Computed values

* reaction Al(CH3CH(CH2)CH3)3* → Al(CH3CH(CH2)CH3)2* + CH3CH(CH2)CH3* on Al-terminated RuAl(100) precovered with 1.2 dmbd per nm², 1.61 nm² cell, dmbd: 2,3-dimethylbutadiene: r2SCAN+rVV10//rev-vdW-DF2 (remark: the same calculation in rev-vdW-DF2 missed its lab check on clean surfaces' barriers; any barrier to entering the layer is left out) transition-state energy referenced to the vapour-phase reactant -0.01 eV
* amorphous In-Zn-O with In:Zn = 5:1, O atom (bonded to 3 In; 2.86 Å from the defect) at interstitial H (charge -1; as H on metal; nearest metals In at 1.9 Å, In at 2.0 Å, In at 2.9 Å, In at 3.1 Å and In at 3.3 Å): r²SCAN (remark: not checked against measurements; a learned potential made the glass; usually not the lowest form at this charge; includes a lasting rearrangement of the glass; without the cell's charged background, about 0.2 eV higher per unit of positive charge; with the core hole its sign may differ) initial-state O 1s core-level shift (CLS) from the mean O binding energy in the defect-free film -0.45 eV, defect-induced initial-state shift in the O 1s binding energy of the same atom 0.09 eV
* W substituting for Sc at the coincidence interface of Al3Sc(111) with O-terminated α-quartz SiO2(0001), one solute atom per 0.87 nm², matched at 3:4 surface cells, rotated by 30°, SiO2 strained by 1.7% and 1.7%: r²SCAN (remark: not checked against measurements; an idealized interface, with no sites tried inside the SiO2; the partner has distorted; a lower structure may exist; the conductor would break within itself first; the fracture surfaces are metastable; the bare oxygen-rich face may have a lower form) free-surface segregation energy from a substitutional site in bulk Al3Sc (negative if bound), solute on the Al3Sc fracture surface -0.53 eV
* gas-phase ligand exchange Ru(CH2CHCH2)2(1,5-cyclooctadiene) + SiH2Cl2 → Ru(CH2CHCH2)(1,5-cyclooctadiene)Cl + SiH2ClCH2CHCH2, cod: 1,5-cyclooctadiene: PW6B95-D3(BJ)//ωB97X-D3(BJ) (remark: not checked against measurements) reaction enthalpy ΔH_r (298 K) 73.0 kJ/mol
* zircon-type HfSiO4, vanadium-on-Hf substitution, defect charge of +1: r²SCAN (remark: such values missed their lab check) initial-state E_B(defective) − E_B(pristine) for O 1s, averaged over 4 atoms 2.0 Å from the defect center 1.02 eV, initial-state E_B(defective) − E_B(pristine) for O 1s, averaged over 4 atoms 2.2 Å from the defect center 0.74 eV
* otherwise clean Si0.75Ge0.25(001)-2×1, band of the bend of SiH bonded to three Si (2 modes per cell) at the reacting site before the step Cl* + H* → HCl(g) (at neighbouring atoms of two dimers in one row (Si-Cl and Si-H)), supercell cross-section 2.4 nm²: GGA-PBEsol (remark: not checked against measurements; rough, from few k-points) IR band intensity per simulation cell (sum over both field directions parallel to the surface) 790 km/mol
* amorphous In-Ga oxide (In:Ga = 2:1), O atom (bonded to 1 In and 2 Ga at 1.83 to 2.25 Å), defect-free, quenched sample 8: LAK on r2SCAN geometries (remark: such values missed their lab check; a learned potential made the glass) ¹⁷O quadrupole coupling C_Q (eQV_zz/h) 5.15 MHz
* an O vacancy with added S near the interface of HfO2/SiO2 on Si(001), 0.1 Å into the amorphous SiO2 from interface 1, the upper (001) face of Si against SiO2: HSE (remark: one site in one model; a metastable level; the defect moves or rebonds away from this site; includes a wider rearrangement of the stack; this method missed its lab check) trap energy E_T − E_V for the +2/+1 transition, referenced to the Si valence band 0.33 eV
* interstitial H in amorphous In-Al-Zn oxide (In:Al:Zn = 3:1:2), charge +1, as a hydroxyl whose O is bonded to Zn at 1.99 Å, Zn at 2.06 Å, In at 2.35 Å, with the next O 1.92 Å from H: r²SCAN (remark: a learned potential made the glass; this method's wavenumbers just missed their lab check) calculated harmonic O-H stretch frequency 3351 cm^-1, oxygen–hydrogen bond length 0.984 Å, net atomic charge of H from Bader analysis 0.60 e
* bare monoclinic ZrO2(-111), surface Zr atom (bonded to 6 O and H; 1.1 Å below the adsorbate-free surface's top heavy atom) beside intact adsorbed SiH2(NEt2)2, coverage 0.75 per nm²: r2SCAN ΔSCF on r2SCAN+rVV10 geometries (remark: its lab check passed, but had no case like this; its calibration, in a metal, may not carry over; less sure for a transition metal in a compound) Zr 3d5/2 core-level binding energy (CLBE, from the surface's pre-adsorption vacuum level, aligned to one measured peak) 186.79 eV
* Si0.5Ge0.5(100)-(2×1), with one Cl on each dimer atom, etch step Cl(g) → Cl (on its neighbour Si), with none of the surface's bonds parted (the first reaction of Cl• near the Si-Si back bond of (*Ge)(*GeCl)(*Si)SiCl), 1.22 nm² cell: HSE06-D3(BJ)//r2SCAN+rVV10 (remark: not checked against measurements; one random arrangement of the alloy; without the halogen atom's spin-orbit coupling) pre-reaction adsorption energy, negative for a bound state -0.23 eV
* amorphous Ga-Zn oxide (Ga:Zn = 1:1), Zn atom (bonded to 5 O; 2.69 Å from the defect) at an O vacancy (charge 0; the missing O was bonded to 2 Ga and 1 Zn; nearest metals Ga at 1.2 Å, Ga at 1.7 Å, Zn at 2.7 Å, Ga at 3.1 Å and Zn at 3.3 Å): r²SCAN (remark: such values missed their lab check; a learned potential made the glass) ⁶⁷Zn C_Q -29.6 MHz, quadrupolar asymmetry 0.75
* monoclinic HfO2(-111) with hydroxyl coverages of 2.3 OH/nm² (terminal) and 2.3 OH/nm² (bridging), reaction O-H* + VOCl3 → O-VOCl2* + HCl (first ligand exchange), periodic surface cell, 1.31 nm²: r2SCAN+rVV10 (remark: the saddle covers only part of the step; the saddle may be that of another motion) d(H–Cl) at the TS (bond formed) 3.27 Å, d(V–O) at the TS (bond formed) 1.98 Å, TS bond length of the O–H bond that is cleaved 0.97 Å, TS bond length of the V–Cl bond that is cleaved 2.23 Å, lower-bound estimate of the transition structure's imaginary frequency 24 cm^-1
* the reaction AlI3* → AlI2* + I* on Al/Sc-terminated Al3Sc(111) precovered with 4.3 N(CH3)2 per nm², 1.16 nm² cell: rev-vdW-DF2 (remark: this method missed its lab check on clean surfaces' barriers; an adsorbed state may be short-lived; the layer rearranges into a higher form than its reference, and a lower one may exist) activation energy from the adsorbed reactant 0.72 eV
* bare Rh(111), ordered monolayer of the alkyne C14H26 (R-C≡CH → RCC* + ½ H2, R = dodecyl), 4.6 molecules per nm², 2 per cell: BEEF-vdW on rev-vdW-DF2 geometries (remark: not checked against measurements) SAM formation energy per molecule vs the unfunctionalized surface and gas-phase precursor (negative if exothermic) -2.22 eV, Φ_bare 5.36 eV
* tetragonal LaSi2 [#141], nearest-neighbor V_Si–O_i pair: RPBE (remark: not checked against measurements) ΔE_f relative to the most stable O site (La-rich limit set by E_f = 0 for a native defect) 0.00 eV, ΔE_f relative to the most stable O site (Si-rich limit set by E_f = 0 for a native defect) 0.99 eV, relative formation energy of O (most stable site = 0) at chemical potentials midway between the two limits 0.43 eV
* amorphous In-Ga-O with In:Ga = 3:1, O atom (bonded to 4 In at 2.09 to 2.64 Å), non-defective cell, melt-quench realization 7: r2SCAN with semicore states (remark: such values missed their lab check; a learned potential made the glass) ¹⁷O quadrupole coupling C_Q (eQV_zz/h) 3.23 MHz
* rutile TiO2, Os_Ti defect, charge +2, spin 1, about C2h symmetry, nucleus: O with 1 Os at 1.87 Å and 2 Ti at 2.09 to 2.10 Å, 1.87 Å from the atom with the most spin, mean of 2 alike: HSE p-orbital spin population in the atom's PAW sphere 0.047 electrons
* hexagonal Hf [#194], chromium on a hafnium site at an I2-type (0001) stacking fault: r²SCAN (remark: this method missed its lab check) Δγ per 1% of sites (dilute random solution estimate) -8.4 mJ/m²
* MoSi2 deposited by thermal ALD (MoF5 pulse, then Si2Cl6 pulse, then H2 pulse) on Mo/Si-terminated tetragonal MoSi2(110), doses: 10 Pa for 2 s then 100 Pa for 10 s then 100 Pa for 10 s, with 5 s purges: a mean-field microkinetic model on r2SCAN+rVV10//rev-vdW-DF2 (worse than guessing on published processes) (remark: this model missed its lab check; growth from the precursor alone may be false; some by-products' volatility is assumed; self-limited growth) net Mo growth per cycle at 100 °C 0.43 atoms/nm², net Si growth per cycle at 100 °C 0.87 atoms/nm²
* reaction Ni(Me-amd)2(g) + 4 NH3(g) → Ni(s) + 8 HCN(g) + 11 H2(g), Me-amd: N,N'-dimethylacetamidinate: optB88-vdW//rev-vdW-DF2 (remark: this method missed its lab check, putting depositions too far uphill) reaction energy (electronic) 14.57 eV, Δ_rG at 200 °C, p_i = 1 bar for every gas 2.78 eV, Δ_rG at 300 °C, p_i = 1 bar for every gas 0.90 eV, Δ_rG at 400 °C, p_i = 1 bar for every gas -1.00 eV
* Ga dangling bond (backed by two As and one O) with Si in place of the Ga near the interface of Al2O3 on cation-terminated In0.5Ga0.5As(001), depth 0.3 Å in In0.5Ga0.5As from interface 2, between its lower cation-terminated (001) face and Al2O3: HSE (remark: one site in one model) net spin polarization N↑ − N↓ in charge state 0 0.00 Bohr magnetons, shortest bond distance from the Si atom, to a neighbouring O, charge state 0 1.662 Å, q_IAO(Si), charge state 0 0.50 e
* uncoated θ-TaN(0001) whose outermost layer is Ta, ordered monolayer of the thiol C10H5F17S (R-SH → RS* + ½ H2, R = 1H,1H,2H,2H-perfluorodecyl): rev-vdW-DF2 (remark: this kind of calculation missed its lab check) coverage Γ of lowest E per molecule (tested at 2.69, 3.36 and 3.84) 2.69 molecules/nm²
* an extra F atom in amorphous Ta50C25N25, in one cell, at the most stable site, with nearby atoms Ta 2.12, Ta 2.16, Ta 2.52 Å away, without zero-point energy: PBEsol on rescaled r2SCAN geometries (remark: not checked against measurements; a site's energy may be too low, if the glass itself settled; a most stable site has a host atom moved to another place, and a lower one may have been missed; a learned potential made the glass) solution energy per atom at the most stable site relative to F2 gas -4.00 eV